First-principles data

According to PET-OMAD-S (machine-learned potential), AgMgBa in P-6m2, No. 187 has a volume of 31.6 A^3/atom. According to PBEsol, Tl2FrCl3 in I4/mmm, No. 139 has a volume of 36.0 A^3/atom.